Calculated properties

We ran DFT-r2SCAN on RbScC2S2O4 (P-1) (remark: doubtful: the cell and its end members may not have kept one structure) and found that its E$_{mix}$ (ref. RbScC$_2$O$_6$ and RbScC$_2$S$_6$, both R$\bar{3}$) is 28.10 meV per atom.